Computed values

[r²SCAN+rVV10] amorphous Si3N4 film surface with NH2 and NH site densities of 4.3 and 4.3 nm⁻², respectively, full inhibitor layer of benzenethiol (bound by PhSH + NH2* → C6H5S* + NH3), 1.16 nm² surface unit cell, packing density 3.4 molecules/nm² (remark: one patch of a glass that a learned potential made; the slab has a lower form; this layer may not form): diameter of the largest gap after removing the most weakly bound molecule = 4.0 Å, van der Waals footprint of the molecules as a fraction of the surface area = 0.96, diameter of the widest gap between adsorbed molecules = 1.0 Å, mean molecular height above the surface, measured to the topmost atom = 4.1 Å
[r²SCAN+rVV10] bare Cu(111), full inhibitor layer of CF3COOH (bound by CF3COOH → C2O2F3* + ½ H2), 1.48 nm² cell, 6.1 molecules per nm²: diameter of the largest gap after removing the most weakly bound molecule = 2.9 Å, van der Waals footprint of the molecules as a fraction of the surface area = 1, diameter of the widest gap between adsorbed molecules = 0.1 Å, mean molecular height above the surface, measured to the topmost atom = 4.6 Å
[r²SCAN+rVV10] bare W(110), full inhibitor layer of 1-hexyne (bound by BuCCH → C6H9* + ½ H2), 1.48 nm² cell, 5.4 molecules per nm² (remark: the full layer's count is a toss-up): diameter of the largest gap after removing the most weakly bound molecule = 0.6 Å, van der Waals footprint of the molecules as a fraction of the surface area = 0.99, diameter of the widest gap between adsorbed molecules = 0.3 Å, mean molecular height above the surface, measured to the topmost atom = 7.4 Å
[r²SCAN+rVV10] amorphous Al2O3 film surface with an areal OH density of 7.2/nm², full inhibitor layer of ethanol (bound by EtOH + OH* → C2H5O* + H2O), 1.11 nm² surface unit cell, packing density 5.4 molecules/nm² (remark: one patch of a glass that a learned potential made; the slab has a lower form): diameter of the largest gap after removing the most weakly bound molecule = 3.6 Å, van der Waals footprint of the molecules as a fraction of the surface area = 0.85, diameter of the widest gap between adsorbed molecules = 1.3 Å, mean molecular height above the surface, measured to the topmost atom = 2.5 Å
[r²SCAN+rVV10] clean Mo(110) surface, full inhibitor layer of (dimethylamino)dimethyl(octyl)silane (bound by SiMe2(nOct)(NMe2) → SiC12H28N* + ½ H2), 1.54 nm² surface unit cell, packing density 2.6 molecules/nm²: diameter of the largest gap after removing the most weakly bound molecule = 1.0 Å, van der Waals footprint of the molecules as a fraction of the surface area = 1, diameter of the widest gap between adsorbed molecules = 0.0 Å, mean molecular height above the surface, measured to the topmost atom = 10.4 Å
[r²SCAN+rVV10] clean TiN(100), full inhibitor layer of butyl(dimethylamino)dimethylsilane (bound by SiMe2(nBu)(NMe2) → SiC8H20N* + ½ H2), 1.78 nm² surface unit cell, packing density 1.7 molecules/nm² (remark: this layer may not form): diameter of the largest gap after removing the most weakly bound molecule = 6.0 Å, van der Waals footprint of the molecules as a fraction of the surface area = 0.88, diameter of the widest gap between adsorbed molecules = 2.2 Å, mean molecular height above the surface, measured to the topmost atom = 6.1 Å
[r²SCAN+rVV10] amorphous HfO2 film surface with an areal OH density of 6.7/nm², full inhibitor layer of acetylacetone (enol) (bound by Hacac + OH* → C5H7O2* + H2O), 1.19 nm² surface unit cell, packing density 3.3 molecules/nm² (remark: one patch of a glass that a learned potential made): diameter of the largest gap after removing the most weakly bound molecule = 2.2 Å, van der Waals footprint of the molecules as a fraction of the surface area = 0.90, diameter of the widest gap between adsorbed molecules = 1.8 Å, mean molecular height above the surface, measured to the topmost atom = 3.2 Å
[r²SCAN+rVV10] hydroxylated m-ZrO2(-111), bridging OH coverage 4.5 nm⁻², full inhibitor layer of bis(dimethylamino)dimethylsilane (bound by SiMe2(NMe2)2 + H* → SiC4H12N* + C2H7N), 1.33 nm² surface unit cell, packing density 2.3 molecules/nm²: diameter of the largest gap after removing the most weakly bound molecule = 6.4 Å, van der Waals footprint of the molecules as a fraction of the surface area = 0.89, diameter of the widest gap between adsorbed molecules = 1.6 Å, mean molecular height above the surface, measured to the topmost atom = 4.0 Å
[r²SCAN+rVV10] amorphous SiO2 film surface with an areal OH density of 4.1/nm², full inhibitor layer of pivalic acid (bound by tBuCOOH + OH* → C5H9O2* + H2O), 1.45 nm² surface unit cell, packing density 2.8 molecules/nm² (remark: one patch of a glass that a learned potential made; the slab has a lower form): diameter of the largest gap after removing the most weakly bound molecule = 5.6 Å, van der Waals footprint of the molecules as a fraction of the surface area = 0.78, diameter of the widest gap between adsorbed molecules = 2.5 Å, mean molecular height above the surface, measured to the topmost atom = 3.9 Å
[r²SCAN+rVV10] clean Pt(111) surface, full inhibitor layer of 3-hexyne (bound by hexyne → C6H9* + ½ H2), 1.67 nm² surface unit cell, packing density 3.0 molecules/nm²: diameter of the largest gap after removing the most weakly bound molecule = 3.7 Å, van der Waals footprint of the molecules as a fraction of the surface area = 0.93, diameter of the widest gap between adsorbed molecules = 1.5 Å, mean molecular height above the surface, measured to the topmost atom = 4.7 Å
[r²SCAN+rVV10] Si(100)-(2×1), with one NH2 and one H on each dimer, and every NH2 on the same side of the row, full inhibitor layer of butanethiol (bound by BuSH + NH2* → C4H9S* + NH3), 1.18 nm² cell, 3.4 molecules per nm² (remark: this layer may not form): diameter of the largest gap after removing the most weakly bound molecule = 3.3 Å, van der Waals footprint of the molecules as a fraction of the surface area = 0.92, diameter of the widest gap between adsorbed molecules = 0.7 Å, mean molecular height above the surface, measured to the topmost atom = 4.2 Å
[r²SCAN+rVV10] clean Ru(0001) surface, full inhibitor layer of diethyl disulfide (bound by Et2S2 → 2 C2H5S*), 1.57 nm² surface unit cell, packing density 2.5 molecules/nm²: diameter of the largest gap after removing the most weakly bound molecule = 5.0 Å, van der Waals footprint of the molecules as a fraction of the surface area = 0.94, diameter of the widest gap between adsorbed molecules = 1.0 Å, mean molecular height above the surface, measured to the topmost atom = 5.0 Å
[r²SCAN+rVV10] wurtzite ZnO(0001) surface hydroxylated with 5.6 OH/nm² at bridging sites, full inhibitor layer of butanethiol (bound by BuSH + OH* → C4H9S* + H2O), 1.44 nm² surface unit cell, packing density 5.5 molecules/nm²: diameter of the largest gap after removing the most weakly bound molecule = 2.3 Å, van der Waals footprint of the molecules as a fraction of the surface area = 0.99, diameter of the widest gap between adsorbed molecules = 0.4 Å, mean molecular height above the surface, measured to the topmost atom = 6.4 Å
[r²SCAN+rVV10] Co native oxide surface model: wurtzite CoO(0001), 5.7 OH/nm², all bridging, full inhibitor layer of aniline (bound by aniline + OH* → C6H6N* + H2O), 1.40 nm² surface unit cell, packing density 3.6 molecules/nm² (remark: the layer with a gap isn't in its best packing): diameter of the largest gap after removing the most weakly bound molecule = 2.8 Å
[r²SCAN+rVV10] amorphous WO3 with 4.1 OH/nm² (model of the native oxide on W), full inhibitor layer of butylphosphonic acid (bound by BuPO3H2 + OH* → PC4H10O3* + H2O), 1.46 nm² surface unit cell, packing density 1.4 molecules/nm² (remark: one more molecule would fit; one patch of a glass that a learned potential made): diameter of the largest gap after removing the most weakly bound molecule = 8.0 Å, van der Waals footprint of the molecules as a fraction of the surface area = 0.56, diameter of the widest gap between adsorbed molecules = 5.3 Å, mean molecular height above the surface, measured to the topmost atom = 3.4 Å
[r²SCAN+rVV10] Cu2O(100) model of the Cu native oxide, with 5.6 bridging OH sites per nm², full inhibitor layer of butylphosphonic acid (bound by BuPO3H2 + OH* → PC4H10O3* + H2O), 1.43 nm² surface unit cell, packing density 5.6 molecules/nm²: diameter of the largest gap after removing the most weakly bound molecule = 1.3 Å, van der Waals footprint of the molecules as a fraction of the surface area = 1, diameter of the widest gap between adsorbed molecules = 0.0 Å, mean molecular height above the surface, measured to the topmost atom = 7.0 Å
[r²SCAN+rVV10] amorphous Ta2O5 film surface with an areal OH density of 4.7/nm², full inhibitor layer of acetic acid (bound by AcOH + OH* → C2H3O2* + H2O), 1.27 nm² surface unit cell, packing density 3.9 molecules/nm² (remark: one patch of a glass that a learned potential made; the slab has a lower form): diameter of the largest gap after removing the most weakly bound molecule = 5.7 Å